Simulation summary

At the HSE06 level, Ca3NF3 in Pm-3m shows a calculated band gap of 3.26 eV.
According to PET-OMat-S (machine-learned potential), In2Ga2AsSb2P in Pm, monoclinic has a shear modulus (Hill average) of 26.31 GPa, a Young's modulus (Hill average) of 66.65 GPa, a highest zone-centre vibration of the computed cell of 289.6 cm⁻¹, an energy of mixing from In2Ga2AsSb3 and In2Ga2AsP3 in the Pm structure of 32.03 meV/atom, a Poisson's ratio (Hill average) of 0.266 and a Vickers hardness (empirical estimate) of 3.973 GPa.
According to HSE06, Ta4FeCo in I422, tetragonal (+3% shear deformation between [110] and [001]) has a calculated band gap of 0.00 eV.
According to PBEsol+DMFT, MgYNiCu in F-43m, cubic (in the MgScNiCu lattice) has a calculated band gap of 0.00 eV.
According to PBEsol, GaAl5NAs5 in P3m1 has a lowest optical phonon at the zone centre (negative if imaginary) of 40.54 cm⁻¹.
According to PBEsol, HfNb2Si6 in C222 has a volume of 14.8 Å³ per atom.
At the MACE-MPA-0 (machine-learned potential) level, Zr4AgGa in I422, tetragonal (uniaxial [100] strain of -2.4%) (remark: without LO-TO splitting) shows a highest zone-center phonon of 155 cm⁻¹.
At the HSE06 level, Ti2Se3 in R-3c, rhombohedral (+0.5% equibiaxial strain in (0001)) shows a volume of 21.0 Å³ per atom.
According to HISS, Ti5W4 in P-3m1, trigonal has a volume of 16.2 Å³ per atom.
At the r²SCAN level, CaHgNi4 in F-43m, cubic shows a density of 9.276 g/cm³.
According to r²SCAN, Ta3RuN4 in P-6m2, hexagonal has a formation energy of -0.74 eV per atom.
At the EAM (force field) level, Heusler TiCo2Al in Fm-3m (+2.4% biaxial strain in the (001) plane) shows a lowest optical phonon at the zone centre (negative if imaginary) of 167.0 cm⁻¹.
According to optB88-vdW, AgCuIn in I4mm, tetragonal (-4.5% equibiaxial strain in (100)) has a volume of 17.4 Å³ per atom.
At the PBEsol level, LiScNiGe in F-43m, cubic shows a density of 5.689 g/cm³, a mean distance to the nearest neighbour of 2.590 Å, a lattice constant a of 5.980 Å and a mean distance from the Ge site to its 8 nearest neighbours of 2.590 Å.
At the OFR2 level, Ba2PtSi in R3m, rhombohedral shows a formation energy of -0.73 eV per atom.
At the LDA level, KHCl2 in R-3m, rhombohedral shows a formation energy of -1.43 eV per atom.